First-principles data

compound  space group  case  theory  remark  result
tetragonal BaSrTi2N4  P4mm, #99  600 K  r2SCAN meta-GGA  -  lattice thermal conductivity 3.8 W/(m K); isotopically pure lattice thermal conductivity 3.8 W/(m K); lattice thermal conductivity in 100 nm grains 3.1 W/(m K); lattice thermal diffusivity 1.5 mm²/s; isochoric heat capacity 2.53 MJ/(m³ K); heat capacity weighted anharmonic linewidth percent of frequency 4.0
tetragonal BaCe2CoS5  I4/mcm, #140  300 K  r2SCAN meta-GGA  -  lattice thermal conductivity 1.1 W/(m K); isotopically pure lattice thermal conductivity 1.1 W/(m K); lattice thermal conductivity in 100 nm grains 0.92 W/(m K); lattice thermal diffusivity 0.67 mm²/s; isochoric heat capacity 1.65 MJ/(m³ K); heat capacity weighted anharmonic linewidth percent of frequency 4.3
tetragonal inverse spinel magnesium orthostannate  -  300 K  r2SCAN meta-GGA  -  lattice thermal conductivity 17 W/(m K); isotopically pure lattice thermal conductivity 18 W/(m K); lattice thermal conductivity in 100 nm grains 6.9 W/(m K); lattice thermal diffusivity 6.4 mm²/s; isochoric heat capacity 2.66 MJ/(m³ K); heat capacity weighted anharmonic linewidth percent of frequency 0.90
NdZnSbO  P4/nmm  at 600 K  r2SCAN meta-GGA  -  lattice thermal conductivity (a) 2.1 W/(m K); lattice thermal conductivity (b) 2.1 W/(m K); lattice thermal conductivity (c) 0.97 W/(m K)
orthorhombic HoSI  Pmmn, #59  600 K  r2SCAN+rVV10  -  lattice thermal conductivity (a) 1.6 W/(m K); lattice thermal conductivity (b) 1.4 W/(m K); lattice thermal conductivity (c) 0.22 W/(m K)
NdPO4  P21/c  at 600 K  r2SCAN meta-GGA  -  lattice thermal conductivity 2.1 W/(m K); isotopically pure lattice thermal conductivity 2.1 W/(m K); lattice thermal conductivity in 100 nm grains 1.8 W/(m K); lattice thermal diffusivity 0.71 mm²/s; isochoric heat capacity 2.94 MJ/(m³ K); heat capacity weighted anharmonic linewidth percent of frequency 3.5
Gd2Ti4O11  C2/c  at 600 K  r2SCAN meta-GGA  -  lattice thermal conductivity 2.0 W/(m K); isotopically pure lattice thermal conductivity 2.0 W/(m K); lattice thermal conductivity in 100 nm grains 1.8 W/(m K); lattice thermal diffusivity 0.62 mm²/s; isochoric heat capacity 3.21 MJ/(m³ K); heat capacity weighted anharmonic linewidth percent of frequency 6.6
La2W3O12  C2/c  at 300 K  r2SCAN meta-GGA  -  lattice thermal conductivity 1.7 W/(m K); isotopically pure lattice thermal conductivity 1.7 W/(m K); lattice thermal conductivity in 100 nm grains 1.4 W/(m K); lattice thermal diffusivity 0.83 mm²/s; isochoric heat capacity 2.05 MJ/(m³ K); heat capacity weighted anharmonic linewidth percent of frequency 2.9
orthorhombic RbLiLa2Se4  Cmcm, #63  600 K  r2SCAN+rVV10  -  lattice thermal conductivity 0.90 W/(m K); isotopically pure lattice thermal conductivity 0.91 W/(m K); lattice thermal conductivity in 100 nm grains 0.77 W/(m K); lattice thermal diffusivity 0.66 mm²/s; isochoric heat capacity 1.36 MJ/(m³ K); heat capacity weighted anharmonic linewidth percent of frequency 5.1
orthorhombic ZnAlON  Pca21, #29  300 K  r2SCAN meta-GGA  -  lattice thermal conductivity 28 W/(m K); isotopically pure lattice thermal conductivity 30 W/(m K); lattice thermal conductivity in 100 nm grains 9.6 W/(m K); lattice thermal diffusivity 11 mm²/s; isochoric heat capacity 2.63 MJ/(m³ K); heat capacity weighted anharmonic linewidth percent of frequency 0.81
HgCdTe2  P3m1  at 300 K  r2SCAN+rVV10  -  lattice thermal conductivity (a) 0.95 W/(m K); lattice thermal conductivity (b) 0.95 W/(m K); lattice thermal conductivity (c) 0.91 W/(m K)
CuAl3As2Se2  P-4m2  at 600 K  r2SCAN meta-GGA  -  lattice thermal conductivity 4.5 W/(m K); isotopically pure lattice thermal conductivity 4.5 W/(m K); lattice thermal conductivity in 100 nm grains 2.7 W/(m K); lattice thermal diffusivity 2.5 mm²/s; isochoric heat capacity 1.81 MJ/(m³ K); heat capacity weighted anharmonic linewidth percent of frequency 2.8
YTiO3F  C2/m  at 300 K  r2SCAN meta-GGA  -  lattice thermal conductivity (a) 3.8 W/(m K); lattice thermal conductivity (b) 6.1 W/(m K); lattice thermal conductivity (c) 3.1 W/(m K)
spinel MgRh2O4  Fd-3m, #227  600 K  r2SCAN meta-GGA  -  lattice thermal conductivity 22 W/(m K); isotopically pure lattice thermal conductivity 22 W/(m K); lattice thermal conductivity in 100 nm grains 12 W/(m K); lattice thermal diffusivity 6.6 mm²/s; isochoric heat capacity 3.41 MJ/(m³ K); heat capacity weighted anharmonic linewidth percent of frequency 1.1
Ca3SeO6  R-3  at 600 K  r2SCAN meta-GGA  -  lattice thermal conductivity 4.4 W/(m K); isotopically pure lattice thermal conductivity 4.4 W/(m K); lattice thermal conductivity in 100 nm grains 3.4 W/(m K); lattice thermal diffusivity 1.5 mm²/s; isochoric heat capacity 2.93 MJ/(m³ K); heat capacity weighted anharmonic linewidth percent of frequency 3.4
trigonal GaGeAsS  P3m1, #156  300 K  r2SCAN+rVV10  -  lattice thermal conductivity (a) 29 W/(m K); lattice thermal conductivity (b) 29 W/(m K); lattice thermal conductivity (c) 2.5 W/(m K)
rhombohedral Bi2TeS2  R3m, #160  300 K  r2SCAN+rVV10  -  lattice thermal conductivity 1.7 W/(m K); isotopically pure lattice thermal conductivity 1.7 W/(m K); lattice thermal conductivity in 100 nm grains 1.2 W/(m K); lattice thermal diffusivity 1.2 mm²/s; isochoric heat capacity 1.39 MJ/(m³ K); heat capacity weighted anharmonic linewidth percent of frequency 4.6
monoclinic CH4LiN3 (lithium guanidinate)  P21/c, #14  300 K  r2SCAN+rVV10  -  lattice thermal conductivity (b) 4.1 W/(m K)
trigonal AgNiAlF6  P-31c, #163  300 K  r2SCAN+U  -  lattice thermal conductivity (a) 2.7 W/(m K); lattice thermal conductivity (b) 2.7 W/(m K); lattice thermal conductivity (c) 1.1 W/(m K)
monoclinic CuMg2V2O8  P21/c, #14  600 K  r2SCAN meta-GGA  -  lattice thermal conductivity 3.2 W/(m K); isotopically pure lattice thermal conductivity 3.3 W/(m K); lattice thermal conductivity in 100 nm grains 2.7 W/(m K); lattice thermal diffusivity 0.95 mm²/s; isochoric heat capacity 3.42 MJ/(m³ K); heat capacity weighted anharmonic linewidth percent of frequency 3.7
CuCo3Sn2S8  Imm2  at 300 K  r2SCAN meta-GGA  metallic, and in good metals electrons carry most of the heat; the lattice part leaves out scattering by electrons, so may be too high  lattice thermal conductivity (a) 6.8 W/(m K); lattice thermal conductivity (b) 7.0 W/(m K); lattice thermal conductivity (c) 7.5 W/(m K)
rhombohedral InSbTe3  R3m, #160  300 K  r2SCAN+rVV10  -  lattice thermal conductivity (a) 0.98 W/(m K); lattice thermal conductivity (b) 0.98 W/(m K)
orthorhombic BaIn2Te4  Cccm, #66  600 K  r2SCAN+rVV10  -  lattice thermal conductivity 0.73 W/(m K); isotopically pure lattice thermal conductivity 0.74 W/(m K); lattice thermal conductivity in 100 nm grains 0.60 W/(m K); lattice thermal diffusivity 0.67 mm²/s; isochoric heat capacity 1.09 MJ/(m³ K); heat capacity weighted anharmonic linewidth percent of frequency 4.0
orthorhombic BiRh3O6  Cmmm, #65  600 K  r2SCAN meta-GGA  metallic, and in good metals electrons carry most of the heat; the lattice part leaves out scattering by electrons, so may be too high  lattice thermal conductivity 8.7 W/(m K); isotopically pure lattice thermal conductivity 8.7 W/(m K); lattice thermal conductivity in 100 nm grains 5.2 W/(m K); lattice thermal diffusivity 2.7 mm²/s; isochoric heat capacity 3.25 MJ/(m³ K); heat capacity weighted anharmonic linewidth percent of frequency 2.5
AgIn5S8  P-42m  at 600 K  r2SCAN+rVV10  -  lattice thermal conductivity 1.1 W/(m K); isotopically pure lattice thermal conductivity 1.1 W/(m K); lattice thermal conductivity in 100 nm grains 0.87 W/(m K); lattice thermal diffusivity 0.66 mm²/s; isochoric heat capacity 1.61 MJ/(m³ K); heat capacity weighted anharmonic linewidth percent of frequency 6.2
GeRuTe  P21/c  at 300 K  r2SCAN meta-GGA  -  lattice thermal conductivity (a) 11 W/(m K); lattice thermal conductivity (b) 15 W/(m K); lattice thermal conductivity (c) 13 W/(m K)
Ca3InN3  Cmcm  at 300 K  r2SCAN meta-GGA  -  lattice thermal conductivity (a) 5.3 W/(m K); lattice thermal conductivity (b) 4.6 W/(m K); lattice thermal conductivity (c) 6.0 W/(m K)
orthorhombic Li4Ba3As4  Immm, #71  300 K  r2SCAN meta-GGA  -  lattice thermal conductivity (a) 1.9 W/(m K); lattice thermal conductivity (b) 1.5 W/(m K); lattice thermal conductivity (c) 1.1 W/(m K)
Y2Si3O3N4 melilite  -  600 K  r2SCAN meta-GGA  -  lattice thermal conductivity (a) 2.9 W/(m K); lattice thermal conductivity (b) 2.9 W/(m K); lattice thermal conductivity (c) 2.0 W/(m K)
rhombohedral Cu3VTeS3  R3m, #160  600 K  r2SCAN meta-GGA  -  lattice thermal conductivity 3.5 W/(m K); isotopically pure lattice thermal conductivity 3.5 W/(m K); lattice thermal conductivity in 100 nm grains 2.1 W/(m K); lattice thermal diffusivity 1.8 mm²/s; isochoric heat capacity 1.93 MJ/(m³ K); heat capacity weighted anharmonic linewidth percent of frequency 4.2
rhombohedral TlTbS2  R-3m, #166  300 K  r2SCAN+rVV10  -  lattice thermal conductivity (a) 2.4 W/(m K); lattice thermal conductivity (b) 2.4 W/(m K); lattice thermal conductivity (c) 1.4 W/(m K)
orthorhombic Al5As3Se3  Pmm2, #25  300 K  r2SCAN meta-GGA  -  lattice thermal conductivity 16 W/(m K); isotopically pure lattice thermal conductivity 17 W/(m K); lattice thermal conductivity in 100 nm grains 7.9 W/(m K); lattice thermal diffusivity 10 mm²/s; isochoric heat capacity 1.53 MJ/(m³ K); heat capacity weighted anharmonic linewidth percent of frequency 0.49